DFT results

When Ga$_{3}$AlP$_{3}$Sb in Cm, no. 8 is calculated with DFT-PBEsol, the unit-cell edge length a is 6.870 Å, the cell parameter along the b axis is 3.970 Å, the c is 13.20 Å, the crystal density is 4.225 g/cc, the mean nearest-neighbour distance is 2.387 Å and the mean nearest-neighbour (NN) distance of gallium for a coordination number of 4 is 2.448 Å.
When Si$_{9}$Ge$_{3}$N$_{16}$ in P1, no. 1 is calculated with DFT (LDA), the unit-cell edge length a is 5.684 Å, the cell parameter along the b axis is 7.847 Å and the c is 7.866 Å.